Calculated properties

Si (silicon), Ta_{Si}, charge 0, spin 1/2, about D2d symmetry, nucleus: Si with 4 Si at 2.35 to 2.36 Å, 3.9 Å from the atom with the most spin, mean of 8 alike / HSE06 (remark: the isotropic part lacks core polarization) / principal ²⁹Si hyperfine value (smallest in size) -30.5 MHz / principal ²⁹Si hyperfine value (middle in size) -30.5 MHz / principal ²⁹Si hyperfine value (largest in size) -34.1 MHz
fluorine-doped R3m InGaZnO4 with a dopant concentration of 3.1×10²¹ cm⁻³ (6.25% of the oxygen sites), crystal with Ga and Zn in separate layers, periodic array of neutral dopants, site beside 1 Ga and 3 Zn, at the undoped r2SCAN lattice, site symmetry 3m, no spin-orbit coupling / LAK on r²SCAN geometries (remark: not checked against measurements; another form is close in energy, and other methods may prefer it) / band velocity relative to the undoped band's (corrected for the array's band folding, at the Fermi surface) 1 / spectral weight kept by the unfolded band (at the Fermi surface) 97 % / share of the band on F (at the Fermi surface) 1.4 % / share of the band on the replaced atom before doping (at the Fermi surface) 2.6 %
a-In–Ga–Zn–O with cation ratio In:Ga:Zn = 2:3:1, Ga atom (neighbours O at 1.84, 1.86 and 1.92 Å; nearest metal In at 2.90 Å; 1.9 Å from the defect) with the most spin in its sphere at an O vacancy holding one H (charge 0; as H on metal; the missing O was bonded to 1 In and 2 Ga; nearest metals In at 1.8 Å, Ga at 1.9 Å, Ga at 2.4 Å, Zn at 2.8 Å and In at 3.0 Å) / HSE06 on r²SCAN geometries (remark: not checked against measurements; a learned potential made the glass; this method's Ga and In couplings were 30 to 70% too small in two measured radicals; the isotropic part lacks core polarization; this form is never the stable one in HSE06) / isotropic ⁶⁹Ga hyperfine coupling 1588 MHz / principal ⁶⁹Ga hyperfine value (smallest in size) 1532 MHz / principal ⁶⁹Ga hyperfine value (middle in size) 1535 MHz / principal ⁶⁹Ga hyperfine value (largest in size) 1698 MHz
a-In–Ga–Zn–O with cation ratio In:Ga:Zn = 3:1:1, O atom (of a hydroxyl; neighbours In at 2.20 Å (which has 5 O), In at 2.21 Å (6 O), In at 2.38 Å (6 O); H at 1.009 Å; 1.01 Å from the defect) at interstitial H (charge +1; as a hydroxyl; nearest metals In at 2.6 Å, In at 2.6 Å, In at 2.8 Å, In at 2.9 Å and In at 3.1 Å), 1 eV broadening applied, energy calibrant: measured ZnO peak / r²SCAN with half a core hole (remark: such values missed their lab check; a learned potential made the glass) / onset of the O K-edge absorption (where the cross-section reaches 0.25 Mb) 533.08 eV / centroid of the O K-edge absorption (over 528 to 548 eV) 539.58 eV / peak energy of the O K-edge absorption (1st of 2 peaks) 534.6 eV / peak energy of the O K-edge absorption (2nd of 2 peaks) 539.6 eV
H_i in a-Ga-Zn-O (Ga:Zn = 1:2), N = 156 atoms, sample 6, EF − E_CBM = 0, with respect to ½H2 / r²SCAN (remark: a learned potential made the glass; not checked against measurements; the trap may ionise in a larger cell; includes a lasting rearrangement of the glass) / formation energy at the most stable site (charge -1, as a hydroxyl beside two trapped electrons) 0.23 eV
Langmuir–Hinshelwood step SiH4* + Cl* → SiH3* + HCl* on the (111) surface of Rh precovered with 6.0 Cl per nm², surface cell area 1.01 nm² / harmonic transition-state theory on r²SCAN+rVV10//rev-vdW-DF2 (remark: the same calculation in rev-vdW-DF2 missed its lab check on clean surfaces' barriers; a bond is so stretched that an adsorbate may be little more than its pieces; an adsorbed state may be short-lived; the slab's lower magnetic state isn't used) / log10 of the backward rate constant in s⁻¹ (300 °C, per site at unit coverages) 5.1
ZnInGaO4 (R3m), Na on Zn's site / HSE06 / distance from the Na atom to its nearest neighbour, O (charge +1) 2.07 Å / displacement of the Na atom from the lattice site (charge +1) 0.52 Å / distance from the Na atom to its nearest neighbour, O (charge 0) 2.14 Å / displacement of the Na atom from the lattice site (charge 0) 0.07 Å / distance from the Na atom to its nearest neighbour, O (charge -1) 2.15 Å / displacement of the Na atom from the lattice site (charge -1) 0.05 Å
monoclinic HfO2 (P21/c), F on O's site next to a vacancy of O, on the O site with 4 Hf neighbours at a mean 2.20 Å and the O site with 3 Hf neighbours at a mean 2.08 Å, net spin 0 μB at charge +1 and 1 μB at charge 0 / HISS (remark: such values missed their lab check) / relaxation energy (charge +1, from the geometry of charge 0) 0.92 eV / Huang Rhys factor (charge +1, from the geometry of charge 0) 25 / effective phonon energy (charge +1, along the +1/0 configuration coordinate) 29 meV / relaxation energy (charge 0, from the geometry of charge +1) 0.84 eV / Huang Rhys factor (charge 0, from the geometry of charge +1) 23 / effective phonon energy (charge 0, along the +1/0 configuration coordinate) 29 meV
hydroxylated α-cristobalite SiO2(101) (single silanols, 4.9 OH/nm²), reaction O-SiHMe2* + H → O-SiHMe(CH2)* + H2 (hydrogen abstraction by a radical; following O-H* + SiH2Me2 → O-SiHMe2* + H2; the grafted Si is bonded to one O of the surface), 1.63 nm² supercell / HSE06-D3(BJ)//r²SCAN+rVV10 with a ωB97M-V cluster correction (remark: not checked against measurements) / activation barrier (from the adsorbed state) 0.54 eV / transition-state energy (relative to the separated reactants) 0.50 eV / reverse barrier (from the adsorbed products) 0.52 eV / overall barrier (largest rise from any state to a later one, desorption included) 0.54 eV
Cl-substituted AlN(0001) (9.0 NH2 replaced per nm², top Al initially 75% NH2-capped and 25% NH3-capped), 1.00 nm² surface cell / r²SCAN+rVV10 (remark: from a provisional projection; the polar slab has an unscreened field) / mean Cl-Al ICOHP (added Cl bonded to 1 Al) -6.99 eV / mean Cl-Al bond order ICOBI (added Cl bonded to 1 Al) 0.79
HfO2 in the orthorhombic Pbcn structure with 12.5% In on the cation sublattice and 3.12% charge-compensating vacancies on the O sublattice, zero external stress, random alloy modelled by one Hf28In4O62 SQS / r²SCAN+rVV10 (remark: not checked against measurements) / shortest edge of the pseudocubic cell 4.934 Å / middle edge of the pseudocubic cell 5.215 Å / longest edge of the pseudocubic cell 5.678 Å
diffusion of the Si vacancy along the coincidence interface of Si-terminated CoSi2(111) with N-terminated WC-type TaN(0001), coincidence-site match of 7:12 surface cells, θ = 10.9°, TaN strain -2.2%, -2.2% / PBEsol (remark: the same calculation in r2SCAN missed its lab check; an idealized interface; a lower structure may exist; the clean interface may be only metastable) / segregation energy from the same defect in bulk CoSi2 (negative if bound) -1.67 eV
a-In–Ga–Zn–O with cation ratio In:Ga:Zn = 1:3:2, O atom (bonded to 1 In, 2 Ga and 1 Zn; to 1 In and 2 Ga without the defect; 2.27 Å from the defect) at an O vacancy (charge +2; the missing O was bonded to 1 In, 1 Ga and 1 Zn; nearest metals Zn at 2.4 Å, In at 2.5 Å, Ga at 2.8 Å, Zn at 3.1 Å and Zn at 3.3 Å) / LAK on r²SCAN geometries (remark: such values missed their lab check; a learned potential made the glass) / quadrupole coupling C_Q of ¹⁷O -2.44 MHz
atomic N adsorbed on 4H-SiC(0001), with one H on each top Si atom, θ = 1.02 nm⁻² / RPBE-D3//r²SCAN+rVV10 (remark: not checked against measurements; at best metastable, as a reacted form is lower in r2SCAN+rVV10; a bond of the surface opens) / adsorption energy (negative if bound) -1.79 eV / adsorption energy (against half a free N2 molecule) 3.27 eV
Mo (molybdenum) (Im-3m, cubic), constant hydrostatic P = 4 GPa, tension ∥ [100], other σij relaxed, σ and ε referenced to the state under P alone / PBEsol / true tensile stress (at 1% tensile strain) 4.19 GPa / true tensile stress (at 2.5% tensile strain) 10.0 GPa / true tensile stress (at 5% tensile strain) 18.3 GPa / true tensile stress (at 7.5% tensile strain) 24.9 GPa / true tensile stress (at 10% tensile strain) 29.4 GPa / true tensile stress (at 11.2% tensile strain) 30.7 GPa
ZnS (zinc(II) sulfide) (P63mc, hexagonal), slip by 1/3[1-100] on the (0001) plane, glide set / PBEsol on r²SCAN geometries (remark: not checked against measurements) / unstable stacking fault energy (relaxed only along the normal) 800 mJ/m² / fault energy after the whole slip (relaxed only along the normal) -14.3 mJ/m²